Cu-for-Al substitution at the Σ5 (210)[001] symmetric tilt grain boundary in RuAl of CsCl type, solute swapped for an Al atom 1.6 Å from the plane of the boundary, one per 1.19 nm² of boundary area | r²SCAN (remark: not checked against measurements) | ΔE_seg from a substitutional site in bulk RuAl (negative = attractive) -0.41 eV
Ti substituting for Ru at the coincidence interface of RuAl(110) with Ta-terminated WC-type TaN(0001), one solute atom per 1.51 nm², matched at 6:10 surface cells, rotated by 24.7°, TaN strained by 1.6% and -0.5% | RPBE (remark: not checked against measurements; an idealized interface, with no sites tried inside the TaN) | minimum segregation energy over all sites, relative to a substitutional site in bulk RuAl (negative if bound) 0.03 eV